{"formula": "K₄Li₄Se₃S", "sg": "I4mm", "xc": "PET-OMAD-S (machine-learned potential)", "bulk modulus B [GPa]": 25}